Computed values

With r2SCAN+D3(BJ), we obtain for HfZr2S4Se2 (space group P-3m1, #164) a unit cell dimension a of 3.695 Å and a unit-cell parameter c of 17.89 Å. With LDA, we obtain for a (10-10) slab of Mg3Y3Zn2Al (space group P-62m, #189) (film 13.1 angstroms in thickness) a WF of 3.30 eV.